First-principles data

crystal; symmetry; method; result
Rb2Ag2USe4; C2/m; r2SCAN+rVV10; spacing between the uppermost valence band and the next one of like spin 0.33 eV
FeAu2InO6; C2/c; r2SCAN+U; spacing between the uppermost valence band and the next one of like spin 0.00 eV
monoclinic Na2Ni2FeO6; C2/m; r2SCAN+U; spacing between the uppermost valence band and the next one of like spin 0.28 eV
antifluorite K2ReBr6; Fm-3m; r2SCAN+rVV10; spacing between the uppermost valence band and the next one of like spin 0.19 eV
monoclinic KCe(NH2)4; C2/c; DFT (r2SCAN); "spacing between the uppermost valence band and the next one of like spin 0.00 eV; energy offset to the valence-band maximum of the other spin channel 2.58 eV"
Ba2MnN3; Cmce; DFT (r2SCAN); spacing between the uppermost valence band and the next one of like spin 0.00 eV
Ca2AgWO6; P21/c; DFT (r2SCAN); spacing between the uppermost valence band and the next one of like spin 0.00 eV
triclinic Ba2Mn(AsO4)2; P-1; r2SCAN+U; spacing between the uppermost valence band and the next one of like spin 1.13 eV
cubic Li6NiF8; Fm-3m; r2SCAN+U; spacing between the uppermost valence band and the next one of like spin 0.09 eV
Rb2WBr6; C2/m; r2SCAN+U+rVV10; spacing between the uppermost valence band and the next one of like spin 0.10 eV
AgSO4; Pnma; DFT (r2SCAN); spacing between the uppermost valence band and the next one of like spin 0.00 eV
Sr6Co3ScO12; P1; r2SCAN+U; spacing between the uppermost valence band and the next one of like spin 0.01 eV
monoclinic AgMn(SeO4)2; C2/m; DFT (r2SCAN); spacing between the uppermost valence band and the next one of like spin 0.22 eV
orthorhombic Ba2Sm2Fe4O11; Cmmm; r2SCAN+U; spacing between the uppermost valence band and the next one of like spin 0.00 eV
trigonal RbCaCeCl6; P-31c; r2SCAN+U; "spacing between the uppermost valence band and the next one of like spin 0.00 eV; energy offset to the valence-band maximum of the other spin channel 2.27 eV"
orthorhombic Na2FeTcF8; Cmmm; r2SCAN+U; "spacing between the uppermost valence band and the next one of like spin 0.98 eV; energy offset to the valence-band maximum of the other spin channel 1.17 eV"
AuV2S4; Imm2; DFT (r2SCAN); spacing between the uppermost valence band and the next one of like spin 0.00 eV
orthorhombic NaCuPtO4; Imma; DFT (r2SCAN); spacing between the uppermost valence band and the next one of like spin 0.11 eV
KCuFeS2; I-4m2; DFT (r2SCAN); spacing between the uppermost valence band and the next one of like spin 0.96 eV
monoclinic KNi2(SeO4)2(OH)·H2O; Cm; r2SCAN+U; spacing between the uppermost valence band and the next one of like spin 0.09 eV
Rb2LiMnH6; P-3m1; DFT (r2SCAN); "spacing between the uppermost valence band and the next one of like spin 2.66 eV; energy offset to the valence-band maximum of the other spin channel 1.35 eV"
orthorhombic TlCuNpTe3; Cmcm; r2SCAN+rVV10; spacing between the uppermost valence band and the next one of like spin 0.00 eV
monoclinic LaFeGe2O7; P21/c; r2SCAN+U; spacing between the uppermost valence band and the next one of like spin 0.00 eV
monoclinic PuHfF7; P21; DFT (r2SCAN); spacing between the uppermost valence band and the next one of like spin 0.00 eV
monoclinic Sr2LuOsO6; P21/c; DFT (r2SCAN); spacing between the uppermost valence band and the next one of like spin 0.16 eV
Mg7FeSi4O16; P-1; r2SCAN+U; "spacing between the uppermost valence band and the next one of like spin 1.89 eV; energy offset to the valence-band maximum of the other spin channel 0.84 eV"
monoclinic CoAl2F9; C2/m; r2SCAN+U; spacing between the uppermost valence band and the next one of like spin 0.28 eV
tetragonal Rb3CoCl5; I4/mcm; r2SCAN+U+rVV10; spacing between the uppermost valence band and the next one of like spin 0.02 eV
SrMnO2Cl; Cmcm; r2SCAN+U; spacing between the uppermost valence band and the next one of like spin 0.00 eV
tetragonal Mn2GeTe2F2; P-4m2; DFT (r2SCAN); spacing between the uppermost valence band and the next one of like spin 0.27 eV
tetragonal NaCeCu2F8; I422; r2SCAN+U; spacing between the uppermost valence band and the next one of like spin 1.96 eV
monoclinic Ba3Y2Cu2PtO10; C2/m; DFT (r2SCAN); spacing between the uppermost valence band and the next one of like spin 0.11 eV